DFT results

## P63/mmc La(0001) on P63/mmc MoTe2(0001)
r²SCAN+rVV10 with HSE06 band edges results
remark: this method failed a lab check: a barrier's change between two metals on one substrate
electron barrier: 0.32 eV
hole barrier: 0.89 eV

## CdZnTe2(001) (P-4m2) [zincblende (100)] covered by TiAlN2(001) (P4/mmm) [rock salt (100)]
r²SCAN+rVV10 with HSE06 band edges results
remark: this method failed a lab check: a barrier's change between two metals on one substrate
electron barrier: 0.33 eV
hole barrier: 1.19 eV

## BiTaO4(010) (Pnna) covered by Zr2InN(0001) (P63/mmc)
r²SCAN+rVV10 with HSE06 band edges results
remark: this method failed a lab check: a barrier's change between two metals on one substrate
electron barrier: 1.07 eV
hole barrier: 3.14 eV

## Ti5Si3 on top of Ga2AsSb(110)
r²SCAN with HSE06 band edges results
remark: this method failed a lab check: a barrier's change between two contacts on one III–V crystal; this method failed a lab check: a barrier's change between two nitrides or other such compounds on Si or Ge
electron barrier: 0.07 eV
hole barrier: 0.34 eV

## Cmcm VB(001) on Imma NiFe2O4(100) [spinel (110)]
r²SCAN+rVV10 with HSE06 band edges results
remark: this method failed a lab check: a barrier's change between two metals on one substrate
electron barrier: 1.35 eV
hole barrier: 1.16 eV

## Cu3Au(111) on LaAlO3(11−20) (rhombohedral perovskite structure)
r²SCAN+rVV10 with HSE06 band edges results
electron barrier: 1.76 eV

## Fm-3m HfN(100) on Fm-3m MgO(100)
r²SCAN+rVV10 with HSE06 band edges results
remark: this method failed a lab check: a barrier's change between two metals on one substrate
electron barrier: 1.89 eV
hole barrier: 4.80 eV

## IrTe2–1L WSSe (S side down) interface
r²SCAN+rVV10 with HSE06 band edges results
remark: this method failed a lab check: a barrier's change between two contacts, against spectra
electron barrier: 0.842 eV
hole barrier: 1.088 eV